Computed values

compound & symmetry & case & functional & remark & result \\
\hline
AgAuInPd & I$\bar{4}$m2, #119 & (100) slab, d$_{slab}$ = 8.3 Å & r2SCAN+SOC & - & calculated band gap 0.00 eV \\
NaLa2C3O9F & P-6m2 & - & PBEsol & - & calculated widest gap near the Fermi level 3.652 eV; calculated gap between filled and empty levels 3.652 eV \\
As$_{3}$Ca$_{6}$O$_{2}$ & I4/mmm, #139 & - & r2SCAN & - & lattice constant a 4.580 Å; lattice constant c 23.49 Å \\
Ni$_{2}$Y$_{3}$Zn & P4/mmm, #123 & (101) slab, d$_{slab}$ = 9.7 Å & r2SCAN & - & mean distance to the nearest neighbour 2.807 Å; distance between the film's outermost nuclei 8.535 Å; shortest distance between two atoms 2.654 Å \\
Ti6CuZn & P4/mmm & Ag substituting for Cu, 1 in 4 & r2SCAN & - & density of states within about 0.4 eV of the Fermi level 1.255 states/eV per atom \\
Pt2NiAl3 & R3m & - & HSE06 & - & density of states within about 0.4 eV of the Fermi level 0.355 states/eV per atom \\
As$_{2}$BGa$_{2}$Sb & Cm, #8 & Zn on the B site, 1 out of 5 & LDA & doubtful: it includes the strain energy of another functional's geometry & substitution energy -0.28 eV \\
Au$_{8}$NbTi & P4/m, #83 & - & WC & - & magnetic moment 0.08 μB per atom \\
Nb$_{5}$Ta$_{6}$ & C2/m, #12 & neutral Nb-on-Ta antisite (site 1 of 3), 33-site supercell, μ_Ta at the Ta-rich limit & HSE06 & doubtful: it includes the strain energy of another functional's geometry & formation energy 0.01 eV \\
AsCuK$_{2}$PRb$_{3}$ & R3m, #160 & - & HSE06 & - & bulk modulus 19 GPa \\
CaGe$_{2}$MnO$_{7}$ & C2, #5 & - & HSE06 & - & calculated widest gap near the Fermi level 2.786 eV; calculated gap between filled and empty levels 2.786 eV; largest spin moment on one atom 2.733 μB \\
Al$_{2}$B$_{2}$Fe$_{3}$ & Cmmm, #65 & - & r2SCAN & - & density of states within about 0.2 eV of the Fermi level 0.442 states/eV per atom; spin polarisation near the Fermi level 60.08 %; shear modulus (Hill average) 95.99 GPa; Young's modulus (Hill average) 242.7 GPa; largest spin moment on one atom 1.433 μB; Poisson's ratio (Hill average) 0.264 \\
Li$_{2}$O & P4$_{2}$/mnm, #136 & (001) slab, d$_{slab}$ = 4.6 Å & HSE06 & - & surface energy 1.28 J/m² \\
CSi$_{8}$Sn & Cm, #8 & - & PET-MAD-S 1.6 (machine-learned potential) & - & shear modulus (Hill average) 57.62 GPa; Young's modulus (Hill average) 142.2 GPa; highest zone-centre vibration of the computed cell 710.4 cm⁻¹; energy of mixing from SnSi4 and CSi4 in the Imm2 structure 75.83 meV/atom; Poisson's ratio (Hill average) 0.234; longitudinal speed of sound in a polycrystal 7.285 km/s \\
BrGaS & Pmn2$_{1}$, #31 & - & SCAN & - & calculated band gap 2.58 eV \\
Cd$_{9}$SSe$_{3}$Te$_{5}$ & P31m, #157 & dopant pair: middle & PBEsol & - & interaction energy of the pair (negative for attraction) -0.066 eV \\
AlPtRuZn & F$\bar{4}$3m, #216 & (110) slab, d$_{slab}$ = 17.0 Å & r2SCAN+SOC & - & surface energy 2.10 J/m² \\
CoFeMnTi & F$\bar{4}$3m, #216 & (110) slab, d$_{slab}$ = 4.0 Å & PBEsol & doubtful & surface energy 2.50 J/m² \\
GeLa$_{4}$PTe$_{2}$ & P2/m, #10 & neutral La vacancy (next to 1 Ge, 2 P and 3 Te), 32-atom supercell, referenced to the pure elements & PET-MAD-S 1.6 (machine-learned potential) & - & formation energy 3.89 eV \\
GeRh$_{2}$Zn & Fm$\bar{3}$m, #225 & neutral Ge vacancy, 32-atom supercell, referenced to the pure elements & OFR2 & doubtful: it includes the strain energy of another functional's geometry & formation energy 0.89 eV \\
Co$_{2}$NiRu & R3m, #160 & - & PBEsol & - & elastic constant C12 185.7 GPa; elastic constant C13 132.1 GPa; elastic constant C33 466.1 GPa; elastic constant C44 109.5 GPa; largest spin moment on one atom 1.693 μB; Poisson's ratio (Hill average) 0.296 \\
CdN$_{2}$Si & Pna2$_{1}$, #33 & (010) slab, d$_{slab}$ = 10.0 Å & HSE06 & - & calculated band gap 2.61 eV \\
I$_{2}$Pb$_{3}$S$_{2}$ & C2/m, #12 & - & PET-OMat-S (machine-learned potential) & - & lowest optical phonon at the zone centre (negative if imaginary) 22.86 cm⁻¹ \\
CGa$_{6}$Ta$_{10}$ & P$\bar{3}$1m, #162 & Pb on the Ga site, 1 out of 12 & r2SCAN & - & lattice constant a 7.740 Å; lattice constant c 5.269 Å; mean distance from the doped site to its 12 nearest neighbours 2.935 Å; change in volume per atom 1.713 % \\